Calculated properties

tetragonal K₂SbO₃F [#107] by DFT-PBEsol -> bulk modulus 70 GPa
Ti6C [P-31m], on the lattice of Ti6N by r2SCAN+rVV10 -> DOS near E_F (about ±0.2 eV) 0.724 states/eV per atom
orthorhombic FeNi₄ [#71] by MEAM (force field) -> atomic volume 11.2 A^3/atom
B2PSb [R3m], +4.5% biaxial strain in the (0001) plane by DFT (r2SCAN) -> a 3.625 Å, unit cell dimension c 16.91 Å, density 4.512 g/cm³, average nearest-neighbor distance ⟨d_NN⟩ 2.075 Å, d_min(P–first shell) 1.940 Å, d_max from P to its first coordination shell 2.179 Å
orthorhombic ZrIrCu [#63], at 10 GPa by DFT (r2SCAN) -> DOS near E_F (about ±0.2 eV) 0.539 states/eV per atom
trigonal GeS₂ [#152], +1.5% biaxial strain in the (0001) plane, other dimensions held by HISS -> calculated energy band gap 3.63 eV; vs lab value: unstrained GeS2 (amorphous): optical gap 3.2 eV (298 K, approximate)
tetragonal Ba₂Lu₂O₅ [#123], at 8 GPa by DFT-PBEsol (remark: without LO-TO splitting) -> highest-frequency Γ mode without LO–TO splitting 785 cm-1
Au3Zn2 [Immm] by MVS -> DOS near E_F (about ±0.2 eV) 0.224 states/eV per atom